Simulation summary

r2SCAN gives cubic TaVW$_2$ in F$\bar{4}$3m an electronic DOS at the Fermi energy of 0.86 per eV per atom.
r2SCAN+SOC gives monoclinic C$_8$H$_4$F$_4$N$_2$O$_4$ in C2/c a spin-orbit-induced spin splitting in the valence band of 0.00 meV, a valence-band spin-splitting coefficient α of 0.00 eV Å, a spin-splitting energy ΔE (CB) of 0.00 meV and a spin-splitting parameter α of the conduction band of 0.00 eV Å.
r2SCAN predicts that orthorhombic La$_4$Ir$_3$Ga in Pmm2 has an electric field gradient V$_{zz}$ at Ga of 8.47 ×10²¹ V/m², an asymmetry parameter η of the Ga EFG tensor of 0.19, a Ga quadrupolar coupling constant C$_Q$ (absolute value) of 35.0 MHz and a highest ν$_{NQR}$(Ga) of 17.6 MHz.
r2SCAN+rVV10 gives MnTaS4 in Pmn21 a ρλ along the worst axis of 822 ×10⁻¹⁶ Ω m² and a spin polarization of the current of -18 %.
r2SCAN+rVV10 gives Sc3BiSb2 in Immm a bulk modulus B$_0$ of 70 GPa.
r2SCAN gives rhombohedral Tl$_2$BaMo$_2$O$_8$ in R$\bar{3}$m an energy separation between the two highest valence bands of 0.60 eV.
HSE06 predicts that orthorhombic SrMn$_2$CrF$_8$ in Cmmm has a theoretical E$_{gap}$ of 3.2 eV.
r2SCAN predicts that tetragonal Zr$_2$IrGa$_8$ in P4/mmm has a nearest-neighbour Ir–Ga distance of 2.51 Å, a distance between nearest gallium atoms of 2.75 Å and a nearest-neighbour Zr–Ga distance of 2.88 Å.